Simulation summary

Within DFT (r2SCAN), Tc5Si3 in I4/mcm is found to have a states at the Fermi level per eV per atom of its element (Tc 4d) of 1.17 and a states at the Fermi level per eV per atom of its element (Si 3p) of 0.12.

Within DFT (r2SCAN), Ba₃Si₄ in Immm, #71 is found to have a mean interband ε2 from 800 to 2500 nm of 18.